Calculated properties

Crystal & Symmetry & System & Functional & Remark & Result \\
\hline
a-InGaZnO (In:Ga:Zn = 10:1:1) & - & O atom (bonded to 4 In; 2.99 Å from the defect) at an O vacancy holding one H (charge +1; as H on metal; the missing O was bonded to 4 In; nearest metals In at 2.1 Å, In at 2.1 Å, In at 2.5 Å, In at 2.9 Å and Zn at 3.7 Å) & HSE06 on r2SCAN geometries & such values missed their lab check; a learned potential made the glass & NQCC C_Q for ¹⁷O -2.17 MHz \\
polar orthorhombic (Pca21) Hf0.5Zr0.5O2 & - & (101) film at +1% biaxial strain, one quasi-random Hf16Zr16O64 cell, lowest unconstrained path found for polarization reversal in 32 formula units & DFT-PBEsol & not checked against measurements; its saddle is one of uniform reversal & ferroelectric switching barrier 52.4 meV per formula unit \\
Si vacancy-H complex in the near-interface region of SiO$_{2}$ on polar faces of 4H-SiC & - & 4H-SiC(0001) Si-face/SiO$_{2}$, interface no. 1, 0.7 Å on the semiconductor side & DFT-HSE06 & one site in one model; includes a wider rearrangement of the stack; a broken-symmetry spin state; this method missed its lab check & ε(0/-1) − E$_{VBM}$, 4H-SiC 1.77 eV \\
monoclinic-phase HfO$_{2}$ (-111), bare prior to replacing O with 2 Br (0.8 per square nanometre) & - & recoil ejection of HfBr2 from the surface, single trajectory, E$_{recoil}$ = 18.18 eV, HfBr$_{2}$ with its bridging ligands kicked collectively along the outward normal, 5 Hf–O + 3 Br–Hf bonds to the surface, Hf depth 1.98 Å below the top atom, cell area 1.31 nm², 0 K, leaving fragment = kicked atoms + ligands still attached − any lost & r2SCAN molecular dynamics & - & total on-site magnetic moment of the departing fragment's atoms at 16.56 fs 0.00 Bohr magnetons; total on-site magnetic moment of the departing fragment's atoms at 34.43 fs 0.00 Bohr magnetons; total on-site magnetic moment of the departing fragment's atoms at 55.43 fs 0.00 Bohr magnetons; total on-site magnetic moment of the departing fragment's atoms at 76.43 fs 0.00 Bohr magnetons; total on-site magnetic moment of the departing fragment's atoms at 103.42 fs 0.00 Bohr magnetons; total on-site magnetic moment of the departing fragment's atoms at 133.42 fs 0.00 Bohr magnetons \\
a-GaZnO (Ga:Zn = 1:5) & - & O atom (neighbours Ga at 1.89 Å (which has 4 O), Zn at 1.91 Å (4 O), Zn at 1.98 Å (4 O), Zn at 2.08 Å (4 O)), melt-quench model no. 2, without defects, 1 eV smearing, energy calibration from the experimental ZnO peak position & LAK with a full core hole on r2SCAN geometries & not checked against measurements; a learned potential made the glass & O K-edge XANES peak height (absolute cross section, peak 1 of 3) 1.09 Mb; O K-edge XANES peak height (absolute cross section, 2nd of 3 peaks) 1.11 Mb; photoabsorption cross-section σ at the 3rd of 3 O K-edge peaks 0.47 Mb \\
Mg,Ta-codoped polar orthorhombic Hf$_{0.5}$Zr$_{0.5}$O$_{2}$ (Pca2₁) with 3.12% Mg and 6.25% Ta on the cation sites & - & mechanically free, single SQS configuration Zr$_{15}$Hf$_{14}$Ta$_{2}$MgO$_{64}$, uniform polarization flip, spacer layers turn polar and polar layers turn into spacers & HSE06 on r2SCAN+rVV10 geometries & not checked against measurements; may be too low, as this method's own top may lie elsewhere; another path to the same state is lower & ferroelectric switching barrier 41.1 meV per formula unit \\
a-InGaO (In:Ga = 1:5) & - & O atom (bonded to 1 In and 2 Ga at 1.84 to 2.24 Å), pristine, quenched model 3 & r2SCAN with semicore states & such values missed their lab check; a learned potential made the glass & NQCC C_Q for ¹⁷O 5.37 MHz \\
β-Si$_{3}$N$_{4}$ & - & Fe in an interstitial position (Fe$_{i}$), energetically preferred configuration in each charge state & DFT-r2SCAN & the supercell may bias an open shell's anisotropy; not checked against measurements & P$_{min}$ (q = +2, E$_{F}$ at VBM), lowest principal value of the elastic dipole tensor P$_{ij}$ (P > 0 for expansion) 1.6 eV; intermediate principal double-force moment of the defect (elastic dipole, positive = expansive), charge +2, Fermi level at the top of the valence band 3.5 eV; P$_{max}$(q = +2, E$_{F}$ = E$_{VBM}$), largest eigenvalue of the elastic dipole tensor (positive = expansion) 4.9 eV \\
the gas-phase protolysis Ti(CH3)(NH2)Cl2 + NH3 → Ti(CH3)(NH2)2Cl + HCl & - & - & ωB97X-D3(BJ) & - & entropy of activation at 298 K with respect to the free reactants (singlet channel, 1 bar standard state) -145.0 J/(mol K); zero-point energy of the singlet transition state relative to the separated reactants -8.6 kJ/mol \\
tetragonal InAlP$_{2}$ & No. 115 & substitutional Ag impurity at the In site (Ag$_{In}$) & DFT-r2SCAN & - & d$_{NN}$(Ag–P) at q = 0 2.49 Å; Ag displacement from the ideal lattice site, charge state 0 0.01 Å; d$_{NN}$(Ag–P) at q = -1 2.48 Å; Ag displacement from the ideal lattice site, charge state -1 0.02 Å; d$_{NN}$(Ag–P) at q = -2 2.48 Å; Ag displacement from the ideal lattice site, charge state -2 0.01 Å \\
monoclinic ZrO$_{2}$ & No. 14 & Sc–Cl defect pair (Sc$_{Zr}$–Cl$_{O}$), charge +1, spin 1/2, on the O site with 3 Zr at a mean 2.09 Å, about C1 symmetry, nucleus: Sc with 6 O at 2.01 to 2.30 Å and 1 Cl at 2.41 Å, part of the defect, 2.3 Å from the atom with the most spin & PBEsol on HSE06 geometries & this charge is never the stable one & N↑ − N↓ in the atom's Voronoi cell -0.005 electrons \\
rutile GeO$_{2}$ (P42/mnm) doped with Zr on 6.25% of the Ge sites (2.2×10²¹ cm⁻³) & - & neutral dopants on a regular lattice, r2SCAN cell of the dopant-free crystal, SOC off & DFT-r2SCAN & not checked against measurements & CB velocity ratio (doped/undoped, corrected for zone folding, at the E$_{F}$ expected for 1 e⁻ per dopant) 0.88; spectral weight of the unfolded conduction band at the level corresponding to one electron per dopant 76 %; zirconium admixture in the conduction band at the level reached if each dopant gave one electron 8.3 %; projected weight of the undoped conduction band on the atom to be replaced, at the level one electron per dopant would reach 3.3 % \\
one H substituting for O in amorphous In-W-Zn oxide (In:W:Zn = 3:1:2) & - & charge -1, with H bonded to W at 1.86 Å, Zn at 1.96 Å, In at 2.10 Å, and 2.24 Å from the nearest O & DFT-r2SCAN & a learned potential made the glass; this method's wavenumbers just missed their lab check & highest hydrogen mode frequency, harmonic 1371 cm^-1; Bader atomic charge of H -0.47 e \\
cubic RuAl & No. 221 & substitutional Sc impurity at the Ru site (Sc$_{Ru}$), chemical-potential range limited by precipitation of the pure elements or by vacancies forming spontaneously, without other compounds as competing phases & DFT-r2SCAN & not checked against measurements & heat of solution of bulk scandium at the Ru-rich limit 0.24 eV; heat of solution of bulk scandium at the Al-rich limit -1.19 eV \\
4H-SiC(0001), with one OH on each top Si atom & - & ordered monolayer of the aminosilane C11H19NSi (O-H* + R-SiMe2(NMe2) → O-SiMe2R* + HNMe2, R = benzyl), 3.05 molecules per nm², 2 per cell & rev-vdW-DF2 & not checked against measurements; on the hexagonally stacked one of this polytype's two terraces & reaction energy per molecule relative to the uncoated surface and gas-phase molecules (negative = favorable) -0.48 eV; monolayer formation energy per unit area from the uncoated surface and the gas (negative if favourable) -1.5 eV/nm² \\
hexagonal La2O3 & P-3m1 & Ge on La's site next to interstitial O, charge 0, spin 1/2, about C1 symmetry, nucleus: La with 7 O at 2.36 to 2.72 Å, 2.63 Å from the atom with the most spin & r2SCAN on HSE06 geometries & this charge is never the stable one & N↑ − N↓ in the atom's Voronoi cell -0.003 electrons \\
6-atom iridium cluster supported on hydroxylated α-Al$_{2}$O$_{3}$(0001) bearing 15.3 bridging OH per square nanometre & - & best structure from the search, no reaction with the substrate & r2SCAN+rVV10 & this method missed its lab check; the intact adatom is only metastable & energy gain per atom on clustering of isolated adatoms (positive if clustering is favourable) 3.07 eV; single-atom removal energy, referenced to an isolated adatom on the surface 4.51 eV \\
the aqueous cleavage of the Si-Ge bond of SiF3-GeH3 (a cluster model of SiGe) by water & - & 3 further explicit waters, in pure water, associative path & PBE0-D3(BJ)/SMD//B3LYP-D4 & this method missed its lab check & G$_{rel}$ of the product complex (25 °C, reference: infinitely separated reactants) -67.3 kJ/mol \\
tetragonal Ru$_{2}$Al$_{3}$ & No. 139 & Be diffusing by the vacancy mechanism, Al-site species + V_Al pair, chemical-potential range cut off by elemental precipitation or spontaneous vacancies, stability against other compounds not imposed & optB86b-vdW on r2SCAN geometries & the same calculation in r2SCAN missed its lab check; diffusion in real samples may be far faster & Q with thermal equilibrium vacancies (Ru-rich limit) 2.76 eV; Q with thermal equilibrium vacancies (Al-rich limit) 3.87 eV \\
elementary step CH$_{3}$CH$_{2}$OH* ⟶ CH$_{3}$CHOH* + H* on a Ru(0001) surface precovered with hexafluoroacetylacetonate at 1.3 nm⁻² & - & 1.59 nm² cell, hfac: hexafluoroacetylacetonate & RPBE//rev-vdW-DF2 & not checked against measurements & surface reaction energy ΔE, each adsorbate in its own cell 0.32 eV \\
silicon (100) (clean p(2×2) buckled-dimer starting surface, added chlorine coverage 10.2 nm⁻²) & - & one impact of a neutral 25 eV Kr atom, normal incidence, b = 1.55 Å and 1.81 Å to Cl atoms at 0.7 Å and 1.9 Å below the top respectively, T$_{s}$ = 0 K, taken at maximum projectile force & r2SCAN+rVV10 on r2SCAN geometries & not checked against measurements; one trajectory, not a mean & potential energy referenced to the undisturbed surface and a distant projectile 4.52 eV \\
Si$_{2}$H$_{6}$(a) → SiH$_{3}$SiH$_{2}$(a) + H(a) on Si-terminated t-MoSi$_{2}$(112) predosed to a coverage of 16.9 F atoms/nm² & - & 1.24 nm² of surface per periodic cell & RPBE//rev-vdW-DF2 & the surface itself rearranges; the layer rearranges into a higher form than its reference, and a lower one may exist; the layer has a lower arrangement that the search missed; may include a further rebuilding of the surface & reverse reaction barrier with respect to separately adsorbed products 0.68 eV \\
β-phase ZrF$_{4}$(-111) & - & ligand transfer F* + Al(C2H5)3 → C2H5* + AlF(C2H5)2, which hands C2H5 to a top Zr atom (originally bonded to 6 F), simulation cell with a 1.80 nm² cross-section parallel to the surface & rev-vdW-DF2//r2SCAN+rVV10 & r2SCAN+rVV10 missed its lab check on barriers; a higher saddle may lie on the way; a lower path may exist & energy barrier from the adsorbed state 0.32 eV; E$_{TS}$ relative to the separated reactants -0.45 eV; E$_{a}$,rev (from the adsorbed products) 0.15 eV \\
α-cristobalite SiO2(101) with 4.9 single silanols per nm² & - & band of the bend of OH bonded to Si (mixed with the Si-O stretch of OH bonded to Si; motion of the slab's own bonds; one mode per cell) at the reacting site before the step O-H* + Si(nPr)Cl3 → O-SiCl3* + C3H8, 1.6 nm² cell & r2SCAN+rVV10 & - & contribution of the assigned motion to the band 61 % \\
a-HfO$_{2}$ on a-InGaZn$_{4}$O$_{7}$ & - & O atom (bonded to 1 Si at 1.70 Å, 1 Ga at 1.99 Å and 1 In at 2.14 Å; bonded to the added Si; 3.3 Å into the amorphous InGaZn4O7 from the interface) at Si on Zn's site with added H (charge +3; 3.7 Å into the amorphous InGaZn4O7 from the interface) in a stack & HSE06 ΔSCF & atoms' shifts narrowly missed their lab check; one small model of the interface; includes a wider rearrangement of the stack & O 1s BE shift vs. the same atom without the defect 2.17 eV \\
an O vacancy with added 2 F near the interface of SiO2 on Si(001) (model 2) & - & 0.8 Å into the Si from interface 1 & DFT-HSE06 & one site in one model; shallow levels aren't counted & q for all E$_{F}$ within the Si band gap 0.00 e \\
near-interfacial V_O in an amorphous La$_{2}$O$_{3}$/HfO$_{2}$ bilayer, both layers amorphous & - & distance to interface 1 = 1.3 Å, in a-HfO$_{2}$, nearest neighbors 3 × Hf, 1 × La & HISS & one site in one model; a nearby site is lower; a lower state of another sort isn't counted; includes a wider rearrangement of the stack; the same calculation in HSE06 missed its lab check & effective Hubbard correlation energy U of the defect at charge 0 0.80 eV \\
OH- and H-passivated Ge(100)-2×1 (one of each per dimer, OH lining one side of the row and H the other) & - & Cl atom (in AlCl2; bonded to Al; one of 2 alike) of the adsorbed product of the step O-H* + AlCl3 → O-AlCl2* + HCl, surface concentration Γ = 0.78 nm⁻² & r2SCAN ΔSCF on r2SCAN+rVV10 geometries & its lab check passed, but had no case like this; the product may have lower forms & binding energy E$_{b}$ of the chlorine 2p3/2 level with respect to the vacuum level of the surface without adsorbates (calibrated to one measured line) 203.67 eV \\
amorphous Ga-Zn oxide (Ga:Zn = 1:2) & - & O atom (bonded to 1 Ga and 2 Zn; 2.95 Å from the defect) at an O vacancy holding two H (charge +2; as one H on metal and a hydroxyl; the missing O was bonded to 1 Ga and 3 Zn; nearest metals Ga at 1.7 Å, Zn at 2.1 Å, Zn at 2.3 Å, Zn at 2.9 Å and Ga at 3.4 Å) & HSE06 on r2SCAN geometries & such values missed their lab check; a learned potential made the glass & NQCC C_Q for ¹⁷O 6.00 MHz \\
cleavage of the Si–C bond in Si(OH)$_{3}$-CH$_{3}$, a molecular model of low-k organosilicate glass, by aqueous HF & - & microsolvated by 6 extra waters, 1 mol/L etchant, associative route & PBE0-D3(BJ)/SMD//B3LYP-D4 & this method missed its lab check & ΔG‡(25 °C, largest rise from reactants or any earlier minimum) 168.1 kJ/mol; log10 k (Eyring, per bond, k in s⁻¹, 25 °C, 1 M etchant) -16.7 \\
aqueous-phase scission of the silicon–oxygen bond in SiF$_{3}$-OSiH$_{3}$ (a molecular model for SiO$_{2}$) by H$_{3}$PO$_{4}$ & - & 4 additional explicit waters, etchant concentration 1 mol/L, associative mechanism, alternative to the lowest-energy path located & PBE0-D3(BJ)/SMD//B3LYP-D4 & this method missed its lab check & ΔG‡(25 °C, largest rise from reactants or any earlier minimum) 46.0 kJ/mol \\
reaction Ni(CH2CHCH2)* → Ni* + CH2CHCH2* on Ni/Si-terminated NiSi(010) (axes b < a < c) & - & - & rev-vdW-DF2 & this method missed its lab check; only an estimate, as no saddle converged & activation energy (E$_{a}$) relative to the adsorbed reactant state 0.75 eV \\